Computed values

According to r2SCAN on r2SCAN+rVV10 geometries, a surface Si atom (bonded to H and 2 Si, and to O of the adsorbate; 0.3 Å above the adsorbate-free surface's top heavy atom) beside reacted MoO2Cl2 (split into Cl2MoO (on H and Si) and O (on Si)) on Si(111), with one H on each top Si atom (coverage 0.87 per nm²) (remark: other products may be lower) has a net Bader charge of the silicon atom in the ground state of 1.33 e and a net Bader charge of the core-ionized silicon atom, core-hole charge included of 0.34 e.
At the r2SCAN on r2SCAN+rVV10 geometries level, a Si atom (in C5H13O2Si; bonded to 2 O and C, and to O of the surface) of the adsorbed product of the step O-H* + Si(nPr)(OMe)3 → O-Si(nPr)(OMe)2* + MeOH on amorphous SiO2 with 4.1 OH per nm² (coverage 0.69 per nm²) (remark: one small patch, and a learned potential made the glass; the surface is metastable, as it has a lower form; the product may have lower forms) shows a net Bader charge of the silicon atom in the ground state of 3.10 e, a net Bader charge of the core-ionized silicon atom, core-hole charge included of 2.97 e and a Bader electron gain ΔN of the adsorbate in response to core ionization (overestimates the transferred charge) of 0.21.